DFT results

Si30C10O55H30 model of organosilicate glass (SiCOH) with a methyl-to-silicon ratio of 1:3, reaction Si-CH3 + H2S → Si-SH + CH4 of one molecule with one Si-CH3 bond, at one 1.84 Å bond picked for a low transition state, with the attacked Si bonded to 3 O and 1 C, and the leaving C to 3 H and 1 Si at angles of 111°, 111° and 111° to the bond, in the product
functional: r2SCAN+rVV10
remark: the glass is a bond-switching model
internuclear distance r between the attacked silicon and the sulfur of the attacking molecule: 2.12 Å